Calculated properties

compound; space group; system; functional; remark; result
Sc4InN5; C2/m, No. 12; -2% strain applied along the [100] axis; PET-OMat-S (machine-learned potential); -; "elastic strain energy 4.990 meV/atom; σ (uniaxial, tension positive) -6.750 GPa"
ZrSeTe; P-6m2, No. 187; -; WC; doubtful; density of states within about 0.2 eV of the Fermi energy 0.426 states/eV per atom